Q: What does DFT (PBEsol) give for cleavage through a sheet of Cu on Co sites in the (0001) plane of Co (P63/mmc) (4.78 Cu per nm² or 1 per 4 primitive cells of the plane, neutral cell, cut between atomic planes 1.98 Å apart)?
A: The max. atomic magnetic moment (rigid opening displacement δ = 2.2 Å) is 1.76 μ_B and the max. atomic magnetic moment (rigid cleavage, fully separated) is 1.75 μ_B.

Q: What does RPBE on rescaled r²SCAN geometries give for a freestanding 0.76-nm-thick (100)-oriented thin film of Rh (rhodium metal) (No. 225) (4 atomic layers, with 6.9 H atoms/nm² adsorbed in an ordered layer on the top face) (remark: functionals differ widely on its moments)?
A: The highest atom-resolved magnetic moment is 0.00 μ_B.

Task: estimate the DFT (r2SCAN) result for cleavage fracture on (210) planes in RuAl (ruthenium aluminide) (No. 221) (cut between atomic planes 0.67 Å apart, with Ru outermost on one side and Al on the other) (remark: r2SCAN probably overstates the clean faces' magnetism).
Answer: max. atomic magnetic moment (rigid opening displacement δ = 0.8 Å) 0.57 μ_B, max. atomic magnetic moment (rigid opening displacement δ = 1.05 Å) 0.68 μ_B, max. atomic magnetic moment (rigid opening displacement δ = 1.4 Å) 0.80 μ_B, max. atomic magnetic moment (rigid opening displacement δ = 1.9 Å) 0.98 μ_B, max. atomic magnetic moment (rigid opening displacement δ = 2.6 Å) 1.06 μ_B and max. atomic magnetic moment (rigid opening displacement δ = 3.6 Å) 1.02 μ_B